{"compound": "gas-phase reaction GaCl3(PMe3) → GaCl3 + PMe3", "method": "PBE0-D3(BJ)", "remark": "this method missed its lab check", "bond dissociation enthalpy at 298 K [kJ/mol]": 156.8, "reaction entropy at 298 K and 1 bar [J/(mol K)]": 156}
{"compound": "the gas-phase reaction LaCp2I → LaCp2 + I", "method": "ωB97M-V//PBE0-D3(BJ)", "remark": "not checked against measurements", "bond dissociation enthalpy at 298 K [kJ/mol]": 393.9, "Gibbs energy of reaction at 298 K and 1 bar [kJ/mol]": 362, "Gibbs energy of reaction at 500 K and 1 bar [kJ/mol]": 339, "Gibbs energy of reaction at 700 K and 1 bar [kJ/mol]": 315}
{"compound": "the gas-phase reaction Pb(NH2)4 → Pb(NH2)3 + NH2", "method": "ωB97M-V//PBE0-D3(BJ)", "remark": "not checked against measurements", "bond dissociation enthalpy at 298 K [kJ/mol]": 204.3, "Gibbs energy of reaction at 298 K and 1 bar [kJ/mol]": 159, "Gibbs energy of reaction at 500 K and 1 bar [kJ/mol]": 126, "Gibbs energy of reaction at 700 K and 1 bar [kJ/mol]": 93}
{"compound": "gas-phase reaction Co(iPr-fmd)2 → Co(iPr-fmd) + iPr-fmd", "system": "iPr-fmd: N,N'-diisopropylformamidinato", "method": "r2SCAN-D4//PBE0-D3(BJ)", "remark": "not checked against measurements", "bond dissociation enthalpy at 298 K [kJ/mol]": 388.7}
{"compound": "the gas-phase reaction RhCl(PF3)2 → RhCl(PF3) + PF3", "method": "CCSD(T)//PBE0-D3(BJ)", "remark": "not checked against measurements; spin-orbit coupling is treated only roughly; a ground state's spin is unsure", "bond dissociation enthalpy at 298 K [kJ/mol]": 214.4}
{"compound": "the gas-phase reaction NBr → N + Br", "method": "PBE0-D3(BJ)", "remark": "not checked against measurements", "bond dissociation enthalpy at 298 K [kJ/mol]": 231.0, "reaction entropy at 298 K and 1 bar [J/(mol K)]": 93}
{"compound": "gas-phase reaction AlMeF2 → AlMeF + F", "method": "ωB97M(2)//PBE0-D3(BJ)", "remark": "not checked against measurements", "bond dissociation enthalpy at 298 K [kJ/mol]": 656.1}
{"compound": "gas-phase reaction NiCl2(OMe2) → NiCl2 + Me2O", "method": "r2SCAN-D4//PBE0-D3(BJ)", "remark": "this method missed its lab check", "bond dissociation enthalpy at 298 K [kJ/mol]": 79.2}
{"compound": "gas-phase reaction AlMe3(OH2) → AlMe3 + H2O", "method": "CCSD(T)//PBE0-D3(BJ)", "bond dissociation enthalpy at 298 K [kJ/mol]": 65.3}
{"compound": "gas-phase reaction Si(CH2SiMe3)(NMe2)3 → Si(NMe2)3 + CH2SiMe3", "method": "PBE0-D3(BJ)", "bond dissociation enthalpy at 298 K [kJ/mol]": 373.8, "reaction entropy at 298 K and 1 bar [J/(mol K)]": 239}
{"compound": "gas-phase reaction Sr(C5Me5)2 → Sr(C5Me5) + C5Me5", "method": "ωB97M-V//PBE0-D3(BJ)", "remark": "not checked against measurements", "bond dissociation enthalpy at 298 K [kJ/mol]": 333.1, "Gibbs energy of reaction at 298 K and 1 bar [kJ/mol]": 276, "Gibbs energy of reaction at 500 K and 1 bar [kJ/mol]": 234, "Gibbs energy of reaction at 700 K and 1 bar [kJ/mol]": 193}
{"compound": "gas-phase reaction SnF2(OH)2 → SnF2(OH) + OH", "method": "CCSD(T)//PBE0-D3(BJ)", "remark": "not checked against measurements", "bond dissociation enthalpy at 298 K [kJ/mol]": 370.5}